Computed values

* CuHgPuO5 (C2/c): DFT (r2SCAN) E_f -1.53 eV per atom
* Pu2Rb3S6Sc (No. 12): r²SCAN+rVV10 E_f -1.97 eV per atom
* In3IrPd2 (No. 65): DFT (r2SCAN) E_f -0.41 eV per atom
* BiCSc3 (No. 221): DFT (r2SCAN) E_f -0.77 eV per atom